Simulation summary

At the DFT (r2SCAN) level, tetragonal B5 N4 P1 [I-4] shows a compression modulus of 311 GPa.
According to MACE-MPA-0 (machine-learned potential), CsRbMg2Bi2 [P4mm] has a compression modulus of 17 GPa.
According to DFT (PBEsol), hexagonal Co1 Ge1 Nb1 [P63mc] has a compression modulus of 190 GPa.
At the PET-OMat-S (machine-learned potential) level, rhombohedral Ba1 Co1 F6 [R-3m] shows a compression modulus of 46 GPa.
According to DFT (PBEsol), orthorhombic Hf1 Ru1 Si1 [Pnma] has a compression modulus of 209 GPa.
According to PET-OMAD-S (machine-learned potential), monoclinic Br2 Cl4 Cs2 Zr1 [C2/m] has a compression modulus of 12 GPa.
At the DFT (PBEsol) level, hexagonal Al3 Co1 Sc3 Si2 [P-62m] shows a compression modulus of 115 GPa.
At the rVV10 level, Pb3Cl3I2Br [R3] shows a compression modulus of 18 GPa.
At the DFT (PBEsol) level, orthorhombic Ca1 Ge1 Mg1 [Pnma] shows a compression modulus of 50 GPa.
At the DFT (PBEsol) level, orthorhombic Hf1 O8 Ti1 W2 [Cmmm] shows a compression modulus of 263 GPa.
At the MACE-MPA-0 (machine-learned potential) level, BaAg4Sb2 [R-3m] shows a compression modulus of 46 GPa.
At the PET-OMat-S (machine-learned potential) level, Mg2Cd2SeTe3 [Amm2] shows a compression modulus of 36 GPa.
At the MACE-MPA-0 (machine-learned potential) level, monoclinic Al1 Br1 Hg1 Se1 [Cm] (remark: doubtful) shows a compression modulus of 17 GPa.
At the PET-MAD-S 1.6 (machine-learned potential) level, monoclinic F2 K3 N4 Na1 [Cm] shows a compression modulus of 28 GPa.
At the DFT (LDA) level, orthorhombic Pd2 W1 [Immm] shows a compression modulus of 290 GPa.
At the hybrid DFT (HSE06) level, rhombohedral Ba1 In1 Pt2 [R-3m] shows a compression modulus of 62 GPa.
According to DFT (PBEsol), tetragonal Sb1 Ti1 Zn5 [P4/mmm] has a compression modulus of 87 GPa.
At the DFT (PBEsol) level, TaRhNi2 [I4/mmm] shows a compression modulus of 257 GPa.
At the MACE-MPA-0 (machine-learned potential) level, hexagonal Ag1 Cu1 Ge2 La2 [P-6m2] shows a compression modulus of 63 GPa.
At the PET-MAD-S 1.6 (machine-learned potential) level, rhombohedral F6 Sn1 Sr1 [R-3] shows a compression modulus of 51 GPa.
According to DFT (PBEsol), Pb3SnO6 [R-3] has a compression modulus of 105 GPa.
According to rVV10, monoclinic S1 Se1 Te2 Zr2 [Pm] has a compression modulus of 31 GPa.
At the DFT (PBEsol) level, orthorhombic Fe2 Ga3 Mn3 Ni3 Ru1 [Imm2] shows a compression modulus of 210 GPa.
At the DFT (PBEsol) level, monoclinic Mg4 S2 Se2 Te1 Zn1 [Cm] shows a compression modulus of 51 GPa.